Computed values

We ran r2SCAN on r2SCAN+rVV10 geometries on a Ru atom (bonded to H and 6 C, and to 3 Rh of the surface) of intact adsorbed Ru(EtCp)2 on bare Rh(111) surface (at a coverage of 1.01/nm²) (remark: partly dissociated, with a bond stretched by over 18%) and found that its Bader charge of Ru (ground state) is 0.46 e, its Bader charge of Ru (with the core hole, counting its charge) is 0.15 e and its adsorbate's gain of Bader electrons with the core hole (which overstates the charge transfer) is 1.10.
We ran DD-PBE0 on r2SCAN geometries on an W atom inserted into amorphous HfO2 (q = +1, midgap Fermi level, mean over the most stable site in each supercell) (remark: not checked against measurements; a learned potential made the glass; an electronic state is unsure; the glass settled further in some cells) and found that its solution energy (against a free W atom) is -4.12 eV.
When the cleavage of the Sn-O bond in SnF3-OSi(OH)3 (a model cluster for Sn silicate) by aqueous H3PO4 (with 3 extra explicit water molecules and 1 M etchant, route where the new group first attaches to the metal) is calculated with r2SCAN-D4/SMD//B3LYP-D4 (remark: this method missed its lab check; the change with temperature is unreliable; the metal has fewer neighbors than in many solids, so may react far more easily than its film; the metal may hold too few waters; ωB97M-V's barriers on metals are below measured ones; forms with a further bridge, which can be much lower, were left out), the log10 of the Eyring rate per bond in s⁻¹ (80 °C, 1 mol/L of etchant) is 4.1 and the log10 of the Eyring rate per bond in s⁻¹ (160 °C, 1 mol/L of etchant) is 5.6.
We ran rev-vdW-DF2 on the reaction CH2* → CH* + H* on Al/Ir-terminated IrAl(110) precovered with 5.9 Al(CH3) per nm² (1.02 nm² cell) (remark: the layer rearranges into a higher form than its reference, and a lower one may exist) and found that its C-H distance in the transition state (breaking bond) is 1.53 Å, its magnitude of the transition state's imaginary frequency (rigid slab) is 751 cm-1, its net Bader charge on the adsorbate in the transition state is -0.94 e and its zero-point correction to the forward barrier is -0.12 eV.